{"compound": "CoNi3CuAl5", "space_group": "P4mm", "method": "LDA", "remark": "doubtful: it includes the strain energy of another functional's geometry", "enthalpy of formation [eV per atom]": -0.60}
{"compound": "LaLuAl2O6", "space_group": "R32", "method": "AM05", "remark": "doubtful: it includes the strain energy of another functional's geometry", "enthalpy of formation [eV per atom]": -3.26}
{"compound": "fluorite-type stannic oxide", "method": "GGA-PBEsol", "enthalpy of formation [eV per atom]": -1.53, "expt.": "SnO2 (tetragonal, P42/mnm): formation enthalpy = -577.63 kJ/mol (298 K)"}
{"compound": "NaPt3C", "space_group": "P6/mmm", "method": "SevenNet-0 (machine-learned potential)", "enthalpy of formation [eV per atom]": 0.04}
{"compound": "InAuP2", "space_group": "R3m", "method": "GGA-PBEsol", "enthalpy of formation [eV per atom]": 0.09}
{"compound": "quaternary Heusler CrFeCoGa", "space_group": "F-43m", "method": "PET-OMat-S (machine-learned potential)", "enthalpy of formation [eV per atom]": 0.07}
{"compound": "BST50", "space_group": "P4/mmm", "method": "r²SCAN", "enthalpy of formation [eV per atom]": -3.43}
{"compound": "WCoAl2", "space_group": "P4/mmm", "method": "GGA-PBEsol", "enthalpy of formation [eV per atom]": -0.26}